Computed values

Task: estimate the r2SCAN+rVV10 result for a C atom (in a molecule with no bond to the surface; bonded to 3 H and N; one of 4 alike) of intact adsorbed Mo(NtBu)2(NMe2)2 on α-cristobalite SiO2(101) with 4.9 single silanols per nm² (coverage 0.61 per nm²).
Answer: C-H bond length (min) 1.09 Å, largest bonded C–H distance 1.10 Å, r(C-N) 1.46 Å and vertical distance above the highest heavy atom of the adsorbate-free surface 2.3 Å